First-principles data

N vacancy with added O near the SiO2/GaN(1-100) interface, 0.5 Å into the GaN from interface 1 by HISS (remark: one site in one model; not checked against measurements) -> binding energy (positive if bound) relative to a free O atom (charge -1 before and after) 7.63 eV, binding energy (positive if bound) relative to a free O atom (Fermi level at the CBM of GaN) 7.63 eV